DFT-r2SCAN gives Hf5Ru8In5 [Cmmm] a bulk modulus of 157 GPa.
DFT-r2SCAN gives Ba3Ru2O9 [R-3c] a bulk modulus of 79 GPa.
DFT-r2SCAN gives ScMgSbTe [P4/mmm] a bulk modulus of 60 GPa.
DFT-r2SCAN predicts that W7As2 [I4/mmm] has a bulk modulus of 95 GPa.
DFT-r2SCAN gives ScHfN2 [P4/nmm] a bulk modulus of 247 GPa.
DFT-PBEsol predicts that YRu5Al7 [Imm2] has a bulk modulus of 164 GPa.
DFT-r2SCAN predicts that Mg4Nb2O9 [P-3c1] has a bulk modulus of 160 GPa.
DFT-r2SCAN gives Ta3Ni4Si2 [Cmcm] a bulk modulus of 245 GPa.
DFT-r2SCAN gives Nb10O23 [P-1] a bulk modulus of 182 GPa.
DFT-r2SCAN gives Zr9S2 [I41/amd] a bulk modulus of 112 GPa.
DFT-PBEsol gives Ge2Nb9S6 [P-62m] a bulk modulus of 123 GPa.
DFT-r2SCAN gives ScZr11N16 [Cm] a bulk modulus of 187 GPa.